We ran DFT-HSE06 on Bi substituting for Si (next to 3 Pt and 6 Zr) in ZrPtSi [P31m] (1 in 9) and found that its theoretical HOMO-LUMO gap is 0.000 eV.
We ran DFT-HSE06 on Na2ZnCl2Br2 [Cmmm] and found that its cell length a is 7.951 Å, its b is 11.80 Å, its lattice parameter c is 3.848 Å, its crystallographic density D_x is 3.147 g cm⁻³, its nearest-neighbor distance averaged over all atoms is 2.633 Å and its Zn–neighbour distance averaged over the 6 closest atoms is 2.601 Å.
We ran MACE-MPA-0 (machine-learned potential) on the (110) facet of cubic Al2FeMn [Fm-3m] (film 4.1 angstroms in thickness) and found that its γ_surf is 1.60 J m⁻².
We ran DFT-r2SCAN on the (100) facet of monoclinic AgBaTe3V [P21/m] (film 7.8 angstroms in thickness) and found that its largest single-site spin moment (m_max) is 2.315 Bohr magnetons.
We ran DFT-HSE06 on aluminum replacing germanium (Al_Ge) (site 1 of 2) in monoclinic Ge3Hf3N8 [C2] (1 out of 6) (remark: doubtful: it includes the strain energy of another functional's geometry) and found that its substitution energy is -0.94 eV.
We ran HISS on the (001) surface of Sr8Ag [I4/mmm] (8.8 Å film) (remark: doubtful) and found that its electronic density of states near the Fermi level (within about 0.2 eV) is 0.863 states/eV per atom.
We ran DFT-r2SCAN on the neutral lanthanum vacancy (V_La) (site 3 of 3) in tetragonal Bi3La7N2 [I4/mmm] (calculated in a cell of 24 atoms) and found that its mean radial displacement of the defect's first coordination shell (positive outward) is 0.128 Å and its largest atomic shift in the host crystal is 0.219 Å.
We ran DFT-r2SCAN on a neutral H interstitial in In2NP [P3m1] (36-atom cell) and found that its largest atomic shift in the host crystal is 0.648 Å.
When Co8Pt3 [C2/m] is calculated with DFT-PBEsol, the v_L (polycrystal) is 5.370 km/s, the S-wave velocity of the polycrystalline material is 2.821 km/s and the Debye temperature derived from elastic moduli is 412.1 K.
We ran optB88-vdW on the (100) surface of TaNb3Mo [P-1] (10.3 Å film) (remark: doubtful: it includes the strain energy of another functional's geometry) and found that its γ_surf is 2.67 J m⁻².
When a neutral Pt vacancy in ZrPtIn [F-43m] (24-atom cell) is calculated with r²SCAN+SOC, the electronic density of states near the Fermi level (within about 0.4 eV) is 0.969 states/eV per atom.
We ran DFT-HSE06 on the (010) facet of orthorhombic As2CaSrZn [Cmc21] (film 8.2 angstroms in thickness) and found that its γ_surf is 0.79 J m⁻².